| Formula | Symmetry | System | Functional | Remark | Average DOS within approximately ±0.4 eV of the Fermi level [states/eV per atom] |
|---|---|---|---|---|---|
| ZrWSn2Se4S4 | C2/m | -0.75% biaxial strain in the (100) plane | revPBE | doubtful: the average over energy may be far from the value at the Fermi level itself, and can even change the other way | 0.464 |
| Sc2NbVAl4Sb4 | C222 | - | PBE | - | 0.539 |